Calculated properties

HISS+SOC gives Ti4Ta3MoC6 in #1 (remark: doubtful: it includes the strain energy of another functional's geometry) an alloy formation enthalpy from the C2/m parent compounds Ti2Ta2C3 and Ti2Mo2C3 of 3.626 meV/atom.